DFT results

compound  system  theory  remark  result
low-density amorphous structure of InGaZnO4 at 5.24 grams per cubic centimetre  O atom (of a hydroxyl; neighbours Ga at 1.84 Å (which has 4 O), Zn at 2.00 Å (4 O); H at 0.982 Å; 0.98 Å from the defect) at interstitial H (charge +1; as a hydroxyl; nearest metals Ga at 2.3 Å, Zn at 2.6 Å, Zn at 2.8 Å, Ga at 3.3 Å and In at 3.5 Å), broadening of 1 eV, energy axis shifted so the ZnO peak matches experiment  r²SCAN with a full core hole  such values missed their lab check; a learned potential made the glass  photon energy at which the O K-edge absorption cross section first reaches 0.25 Mb 533.94 eV; O K-edge XAS intensity-weighted average energy (IWAE, 528–548 eV) 539.34 eV; O K-edge XAS peak position (only peak) 537.9 eV
In-Zn-O in the amorphous phase (In:Zn at. ratio 1:3)  O atom (neighbours Zn at 1.92 Å (which has 4 O), Zn at 2.04 Å (4 O), Zn at 2.06 Å (5 O), In at 2.20 Å (5 O)), melt-quench model no. 3, without defects, 1 eV smearing, energy calibration from the experimental ZnO peak position  r²SCAN with half a core hole  such values missed their lab check; a learned potential made the glass  photon energy at which the O K-edge absorption cross section first reaches 0.25 Mb 531.51 eV; O K-edge XAS intensity-weighted average energy (IWAE, 528–548 eV) 538.82 eV; photon energy of the 1st of 3 absorption maxima at the oxygen K edge 535.0 eV; photon energy of O K-edge absorption peak 2 of 3 540.8 eV; energy of the 3rd of 3 absorption maxima at the oxygen K edge 545.0 eV